First-principles data

[r2SCAN] amorphous indium gallium zinc oxide with an atomic ratio of In:Ga:Zn = 3:2:1, O atom (bonded to 2 In and 1 Zn; 3.62 Å from the defect) at interstitial H (charge -1; as H on metal; nearest metals In at 1.8 Å, In at 2.2 Å, Ga at 3.0 Å, Zn at 3.6 Å and In at 3.7 Å) (remark: not checked against measurements; a learned potential made the glass; usually not the lowest form at this charge; includes a lasting rearrangement of the glass; without the cell's charged background, about 0.2 eV higher per unit of positive charge; with the core hole its sign may differ): initial-state O 1s binding-energy shift (relative to its element's mean in the defect-free film) = -0.20 eV, initial-state O 1s binding-energy shift (relative to the same atom without the defect) = 0.02 eV